First-principles data

We ran r2SCAN meta-GGA on Al3B4N7 (R3m) and found that its mean atomic volume is 7.9 Å³/atom.